DFT results

With ωB97M-V//PBE0-D3(BJ), we obtain for the gas-phase reaction Rh(Me-amd)(C2H4)2 + H2 → RhH(C2H4)2 + HMe-amd (Me-amd: N,N'-dimethylacetamidinato) (remark: not checked against measurements) a Gibbs free energy change of the reaction at 700 K and 1 bar of 36 kJ mol⁻¹. Calculations on the gas-phase reaction [W(OMe)5]2 → 2 W(OMe)5 with ωB97M-V//PBE0-D3(BJ) (remark: not checked against measurements; a ground state's spin is unsure) yield a Gibbs free energy change of the reaction at 700 K and 1 bar of -3 kJ mol⁻¹.